First-principles data

compound, symmetry, system, functional, remark, result
elemental silicon, -, "aluminum-fluorine pair (Al_Si–F_i), charge 0, C1 symmetry, atom: the defect's F, with 1 Si and 1 Al as neighbours", r²SCAN, -, "on-site force constant along the stiffest axis (all other atoms fixed) 29.1 eV/Å²; on-site IFC (intermediate axis, other atoms fixed) 0.96 eV/Å²; on-site force constant along the softest direction (all other atoms fixed) 0.82 eV/Å²"
zinc monoxide, -, "vacancy-hydrogen pair (V_O–H_i), charge +1, C3v symmetry, atom: the defect's H, with 3 Zn as neighbours", r²SCAN, the H fills the vacancy, "on-site force constant along the stiffest axis (all other atoms fixed) 2.89 eV/Å²; on-site IFC (intermediate axis, other atoms fixed) 2.80 eV/Å²; on-site force constant along the softest direction (all other atoms fixed) 1.75 eV/Å²; harmonic ZPE(H) − ZPE(D) 44 meV"
monoclinic hafnium(IV) oxide, -, "fluorine-hydrogen pair (F_i–H_i), charge 0, C1 symmetry, atom: the defect's H, with 1 O and 1 Hf as neighbours", r²SCAN, -, "on-site force constant along the stiffest axis (all other atoms fixed) 45.3 eV/Å²; on-site IFC (intermediate axis, other atoms fixed) 2.78 eV/Å²; on-site force constant along the softest direction (all other atoms fixed) 2.27 eV/Å²; harmonic ZPE(H) − ZPE(D) 91 meV"
4H-carborundum, -, "nitrogen interstitial, 4H polytype, charge +1, C1 but nearly Cs symmetry, atom: the defect's N, with 1 C and 2 Si as neighbours", r²SCAN, -, "on-site force constant along the stiffest axis (all other atoms fixed) 57.3 eV/Å²; on-site IFC (intermediate axis, other atoms fixed) 30.3 eV/Å²; on-site force constant along the softest direction (all other atoms fixed) 4.74 eV/Å²"
β-trisilicon tetranitride, -, "carbon-vacancy pair (C_N–V_N), charge +2, C1 but nearly Cs symmetry, atom: the defect's C, with 3 Si as neighbours", r²SCAN, the structure may be metastable in r2SCAN, "on-site force constant along the stiffest axis (all other atoms fixed) 51.5 eV/Å²; on-site IFC (intermediate axis, other atoms fixed) 37.9 eV/Å²; on-site force constant along the softest direction (all other atoms fixed) 7.88 eV/Å²"
α-Al2O3, R-3c, "C on O's site next to La on Al's site, charge 0, C1 symmetry, atom: the defect's C, with 1 O, 3 Al and 1 La as neighbours", r²SCAN, -, "on-site force constant along the stiffest axis (all other atoms fixed) 36.0 eV/Å²; on-site IFC (intermediate axis, other atoms fixed) 26.1 eV/Å²; on-site force constant along the softest direction (all other atoms fixed) 16.7 eV/Å²"
indium gallium zinc oxide, P2/m, "fluorine interstitial, Ga and Zn ordered in rows, charge -1, Cs symmetry, atom: the defect's F, with 1 Ga, 2 Zn and 6 O as neighbours", r²SCAN, -, "on-site force constant along the stiffest axis (all other atoms fixed) 15.3 eV/Å²; on-site IFC (intermediate axis, other atoms fixed) 15.2 eV/Å²; on-site force constant along the softest direction (all other atoms fixed) 5.78 eV/Å²"
sinoite (disilicon dinitride oxide), -, "carbon-carbon pair (C_N–C_N), charge 0, C1 symmetry, atom: one of the defect's two C, with 3 Si as neighbours", r²SCAN, -, "on-site force constant along the stiffest axis (all other atoms fixed) 37.1 eV/Å²; on-site IFC (intermediate axis, other atoms fixed) 35.7 eV/Å²; on-site force constant along the softest direction (all other atoms fixed) 8.58 eV/Å²"